First-principles data

compound; space group; system; method; remark; result
Ag4Ge; P4/nbm; -; PBEsol+SOC; -; volume per atom 17.5 A^3/atom
C16H6Cl2N4; P21/c; at 4 GPa; mBEEF; -; conduction-band effective mass 1.82 m_0
NbMnPd6; P4/mmm; -; PBEsol+SOC; -; "N(E) within ~0.2 eV of EF 0.357 states/eV per atom; maximum local spin moment 3.943 μB; maximum on-site orbital magnetic moment (absolute value) 0.012 μB"
La2NBr2; P-3m1; -; rev-vdW-DF2; -; heat of formation -1.92 eV/atom
Mg2Au2Ga; Immm; ε_biax = +2% in the (010) plane; mBEEF; -; "N(E) within ~0.2 eV of EF 0.292 states/eV per atom; E(ε) − E(0) 6.281 meV/atom; direction-averaged in-plane stress σip (positive for tension) 2.974 GPa"
Fe3B; Pnma; +2% biaxial strain in the (010) plane, other dimensions held; PBEsol; -; "N(E) within ~0.4 eV of EF 0.922 states/eV per atom; spin polarization near the Fermi level -7.37 %; maximum local spin moment 2.212 μB; E(ε) − E(0) 8.763 meV/atom; direction-averaged in-plane stress σip (positive for tension) 6.950 GPa"
KBa2BiO5; Immm; -; MACE-MPA-0 (machine-learned potential); -; "isotropic shear modulus μ (Hill approximation) 28.75 GPa; Young's modulus E in the Hill approximation 75.25 GPa; Hill-averaged Poisson ratio 0.308; aggregate compressional wave velocity VP 4.307 km/s; transverse elastic wave velocity in the polycrystal 2.267 km/s; Debye temperature from elastic wave velocities 278.6 K"
CrMn2Co; Fm-3m; -; vdW-DF-C09; doubtful; net magnetization 1.23 μ_B/atom
ScMn2Al5; I4/mmm; -; r²SCAN; -; heat of formation -0.40 eV/atom
C22H12S2; P2_1; +3% shear, axes [010] and [100]; PBEsol+D3(BJ); doubtful: the cells may differ in a second way, such as a distortion that only some of them made, so their differences needn't come from the stated change; mh* (harmonic average over directions) 1.524 m_0
K2TaRuO6; Fm-3m; -; PBEsol; "not the ground state; doubtful"; "isotropic shear modulus μ (Hill approximation) 121.1 GPa; Young's modulus E in the Hill approximation 301.1 GPa; elastic stiffness c11 428.5 GPa; elastic stiffness c12 78.46 GPa; elastic stiffness c44 94.30 GPa; Hill-averaged Poisson ratio 0.243"
IrNi5; P-62m; ε_biax = -1.5% in the (0001) plane; rMS-RPBEl; -; net magnetization 0.64 μ_B/atom
Mn3Al2Si; Cmmm; -; rVV10; -; volume per atom 12.6 A^3/atom
MgZnO2; Cm; +1.6% biaxial strain in the (001) plane; PBEsol+D3; -; mh* (harmonic average over directions) 0.871 m_0
AuS2I; C222_1; -; rev-vdW-DF2; without LO-TO splitting; highest optical phonon frequency at Γ 585 cm-1
AuCu3Sn4; C2/m; (100) biaxial strain, ε∥ = -2.4%, ε⊥ = 0; PET-MAD-S 1.6 (machine-learned potential); -; "E(ε) − E(0) 14.39 meV/atom; direction-averaged in-plane stress σip (positive for tension) -5.085 GPa"